Computed values

tetragonal MnIr4 [#87], (001) surface, 3.8-Å-thick slab by HSE06 hybrid DFT (remark: not the ground state; doubtful) → net magnetization 1.0 μB per atom
rhombohedral Fe3CoNi3 [#160], (11-20) surface, 6.2-Å-thick slab by DFT (PBEsol) → net magnetization 1.7 μB per atom
Co3Si [Cmcm], (010) surface, 7.3 Å film by HSE06 hybrid DFT (remark: doubtful: the cells may be in different spin or electronic states, so their differences needn't come from the stated change) → net magnetization 1.2 μB per atom
tetragonal MnIr2Co [#119], (100) surface, 3.6-Å-thick slab by r2SCAN meta-GGA → net magnetization 1.6 μB per atom